Crystal  Symmetry  Case  Method  Remark  net magnetic moment μ [μB/atom]
PuBi  Fm-3m  (110) surface, 11.1 Å film  PBEsol+SOC  not the ground state  2.42